Calculated properties

* diamond cubic Si (Fd-3m), Zn on Si's site next to interstitial Cr, charge +1, spin 3/2, about C3v symmetry, nucleus: Cr with 1 Zn at 2.45 Å and 9 Si at 2.57 to 2.87 Å, part of the defect and with the most spin: r2SCAN on HSE06 geometries (remark: not checked against measurements; may be spin-contaminated) chromium-53 nuclear quadrupole coupling constant (NQCC) 2.28 MHz